Calculated properties

Task: estimate the GGA-PBEsol result for B_C in a sheet of C (carbon) (x_B = 12.5%).
Answer: workfunction 5.50 eV